Simulation summary

PBEsol predicts that Cd₃SeTe₂ (I4̄m2) has a lattice constant a of 4.492 Å, a lattice constant c of 18.92 Å, a density of 5.839 g/cm³, a mean distance to the nearest neighbour of 2.725 Å and a shortest distance between two atoms of 2.663 Å.

r²SCAN gives Se-site Sb (SbSe) in CdBeSeTe (P3m1) (x_Sb = 25%) a lattice constant a of 4.138 Å, a lattice constant c of 7.060 Å, a mean distance from the doped site to its nearest neighbour of 2.375 Å and a change in volume per atom of 2.045 %.

PBEsol gives Zn substituting for Co in FeCoNi (P3m1) (25% Zn) a lattice constant a of 2.476 Å, a lattice constant c of 6.107 Å, a mean distance from the doped site to its 12 nearest neighbours of 2.492 Å and a change in volume per atom of 1.851 %.

PBEsol predicts that Nb-site Mo (MoNb) (3-fold site) in NbTa₂N₃ (P3) (site fraction 1/6) has a lattice constant a of 5.183 Å, a lattice constant c of 5.781 Å, a mean distance from the doped site to its 3 nearest neighbours of 2.014 Å and a change in volume per atom of -0.283 %.

PBE gives Al-site Ga (GaAl) (site 2 of 3) in Al₅W (P6₃22) (site fraction 1/30) a lattice constant a of 4.915 Å, a lattice constant c of 8.875 Å, a mean distance from the doped site to its 12 nearest neighbours of 2.798 Å and a change in volume per atom of 0.059 %.

PBEsol gives vanadium-site W (W_V) in FeVN₂ (P4̄m2) (site fraction 1/8) a lattice constant a of 3.072 Å, a lattice constant c of 4.232 Å, a mean distance from the doped site to its 4 nearest neighbours of 1.950 Å and a change in volume per atom of 1.095 %.

LDA predicts that Si-site Sb (SbSi) (next to 6 Si, 1 Ti, 3 W and 2 Zr) in TiW₂ZrSi₄ (Pmm2) (site fraction 1/16) has a lattice constant a of 3.006 Å, a lattice constant b of 7.872 Å, a lattice constant c of 5.228 Å, a mean distance from the doped site to its 12 nearest neighbours of 2.900 Å and a change in volume per atom of 1.926 %.

PBEsol predicts that CaIn2O4 (I41/amd) has a lattice constant a of 6.561 Å and a lattice constant c of 9.278 Å.

PBE gives SnBiPt₂ (P6̄m2) a lattice constant a of 4.303 Å, a lattice constant c of 5.556 Å, a density of 13.38 g/cm³, a mean distance to the nearest neighbour of 2.782 Å and a mean distance from Pt to its 8 nearest neighbours of 2.829 Å.

PBEsol gives NbRuBa₂O₆ (P4/mmm) a lattice constant a of 4.043 Å, a lattice constant c of 7.992 Å, a density of 7.177 g/cm³, a mean distance to the nearest neighbour of 2.148 Å and a mean distance from Nb to its 6 nearest neighbours of 2.000 Å.

PBE gives NiRuSi₂ (Pmn2₁) a lattice constant a of 3.048 Å, a lattice constant b of 5.463 Å and a lattice constant c of 6.247 Å.

r²SCAN gives Zr-site Sc (Sc_Zr) in C15 V₂Zr (site fraction 1/8) a lattice constant a of 7.364 Å, a mean distance from the doped site to its 16 nearest neighbours of 3.159 Å and a change in volume per atom of 1.062 %.